gaseous MoO2Cl2(SMe2)⁺, doublet, rearranged, cation of: dichloro(dimethyl sulfide)dioxomolybdenum
functional: ωB97X-D3(BJ)
Mo Hirshfeld charge: 0.86 e
minimum Hirshfeld charge on a single O atom: -0.27 e
highest net charge on an individual oxygen atom from Hirshfeld population analysis: -0.24 e
minimum Hirshfeld charge on a single Cl atom: -0.12 e
highest net charge on an individual chlorine atom from Hirshfeld population analysis: -0.07 e
Hirshfeld spin density on Mo: 0.80